Computed values

According to r2SCAN+rVV10//rev-vdW-DF2, the reaction H2* + Cl* → HCl* + H* on Si-terminated MnP-type RhSi(011) (axes b < a < c) (remark: not checked against measurements) has a reaction energy (each species adsorbed separately) of 0.77 eV.
According to optB88-vdW//rev-vdW-DF2, the elementary step cyclo[C(CH3)CH2CH2CH2CH2]* → cyclo[C(CH3)CH2CH2CH2CH]* + H* on the Ru(0001) surface (remark: not checked against measurements) has a reaction energy (each species adsorbed separately) of -0.60 eV.
At the r2SCAN+rVV10 level, the reaction OH* + triazole → C2H2N3* + H2O (triazole = 1,2,4-triazole) on amorphous HfO2 with 6.7 OH per nm² (1.19 nm² cell) (remark: not checked against measurements; one patch of a glass that a learned potential made) shows a reaction energy (from the separated reactants to the adsorbed products) of -0.89 eV, a reaction energy (from the separated reactants to the separated products) of -0.10 eV and a desorption energy of the gaseous product of 0.79 eV.
According to rev-vdW-DF2//r2SCAN+rVV10, the reaction [C5H5N]* + Mo(CO)6 → [C5H5N]Mo(CO)5* + CO at a full inhibitor layer of pyridine (bound by pyridine → pyridine*; 0.9 per nm²) on a-Al2O3 with an OH site density of 7.2 sites/nm² (1.11 nm² supercell) (remark: not checked against measurements; a product has no bond to the surface, and might desorb; one patch of a glass that a learned potential made; other bonds change too; the slab has a lower form) has a reaction energy (from the separated reactants to the adsorbed products) of 0.64 eV and a reaction energy (from the separated reactants to the separated products) of 0.90 eV.
According to optB88-vdW//rev-vdW-DF2, the reaction MoOF3* → MoF3* + O* on Mo(110) (remark: this method puts whole depositions too far uphill) has a reaction energy (each species adsorbed separately) of -0.42 eV.
At the r2SCAN+rVV10//rev-vdW-DF2 level, scission of chemisorbed SiH into H and Si adatoms on Si-terminated Mo5Si3(110) (remark: not checked against measurements) shows a reaction energy (each species adsorbed separately) of 0.00 eV.
At the RPBE//rev-vdW-DF2 level, ScBr3* → ScBr2* + Br* on Al/Sc-terminated Al3Sc(111) (remark: this method puts whole depositions too far uphill) shows a reaction energy (each species adsorbed separately) of 0.65 eV.
At the optB88-vdW//rev-vdW-DF2 level, the reaction MoO(NH)(OH)Cl2* → MoO(NH)(OH)Cl* + Cl* on Mo/N-terminated β-Mo2N(001) (remark: this method puts whole depositions too far uphill) shows a reaction energy (each species adsorbed separately) of -0.90 eV.
According to rev-vdW-DF2, the dissociation of adsorbed BH2Cl into adsorbed BH2 and Cl on Co(0001) (remark: not checked against measurements) has a reaction energy (each species adsorbed separately) of -0.27 eV.
According to HSE06-D3(BJ)//r2SCAN+rVV10, the reaction [C2H3O2]* + Mo(C6H6)2 → [C2H3O2]Mo(C6H6)* + C6H6 at a full inhibitor layer of acetic acid (bound by AcOH + OH* → C2H3O2* + H2O; 3.4 per nm²), less one molecule per cell, on amorphous SiO2 with 4.1 OH per nm² (1.45 nm² cell) (remark: not checked against measurements; a structure isn't fully relaxed; one patch of a glass that a learned potential made; the slab has a lower form) has a reaction energy (from the separated reactants to the separated products) of 1.51 eV.
At the rev-vdW-DF2 level, the reaction CH2NHC* → CHNHC* + H* on Ir(111) (remark: not checked against measurements) shows a reaction energy (each species adsorbed separately) of 0.14 eV.
At the RPBE//r2SCAN+rVV10 level, the reaction O-H* + SiMe3(NMe2) → O-SiMe3* + HNMe2 (first ligand exchange) on hydroxylated anatase TiO2(001) with 4.7 terminal OH/nm² (1.28 nm² surface cell) (remark: not checked against measurements) shows a reaction energy (from the separated reactants to the separated products) of -0.67 eV, a reaction energy (from the separated reactants to the adsorbed products, before desorption) of -0.57 eV and a desorption energy of the gaseous product of -0.10 eV.
At the r2SCAN+rVV10 level, the reaction Hf(NMe2)4 → Hf(NMe2)3* + NMe2* (Hf(NMe2)4 = tetrakis(dimethylamido)hafnium) at a full inhibitor layer of acetylacetone (enol) (bound by Hacac → C5H7O2* + ½ H2; 2.4 per nm²) on Pt(111) (clean surface) (1.67 nm² supercell) (remark: not checked against measurements; other bonds change too; the inhibitors move aside, over an unknown barrier) shows a reaction energy (from the separated reactants to the adsorbed products) of -0.33 eV.
At the r2SCAN+rVV10 level, the reaction Si-N + HF → Si-F + H-N of one molecule with one Si-N bond in amorphous Si3N4 (at one 1.66 Å bond picked for a low transition state, with the attacked Si bonded to 4 N, and the leaving N to 3 Si at angles of 113° and 121° to the bond) (remark: this method missed its lab check on reaction energies; a learned potential made the glass; the attacked bond doesn't fully break) shows a reaction energy (from the free gas and the empty glass, negative if favourable) of -1.75 eV.
At the RPBE//rev-vdW-DF2 level, Ti(HI)(NH)* dissociation into Ti(NH)* and HI* on the N/Ti-terminated TiN(100) surface (remark: this method puts whole depositions too far uphill) shows a reaction energy (each species adsorbed separately) of 0.61 eV.
According to rev-vdW-DF2//r2SCAN+rVV10, the reaction HfCl4 → HfCl3* + Cl* at a full inhibitor layer of methanethiol (bound by MeSH → CH3S* + ½ H2; 8.1 per nm²), less one molecule per cell, on W(110) (clean surface) (1.48 nm² supercell) (remark: not checked against measurements; a product has no bond to the surface, and might desorb; other bonds change too; the inhibitors move aside, over an unknown barrier; the reference layer relaxed to a lower form) has a reaction energy (from the separated reactants to the adsorbed products) of -0.57 eV.